alpha-Al2O3 (R-3c), Zn on Al's site next to Zn on Al's site, in its lowest form at each charge by DD-r2SCAN (remark: its two charges lie on unlike sites or axes; not checked against measurements) => acceptor ionization energy (0/-) 2.02 eV, pressure coefficient of the (0/-1) charge transition level with respect to the valence band edge -4 meV/GPa, ∂(E_CBM − ε(0/-1))/∂P 54 meV/GPa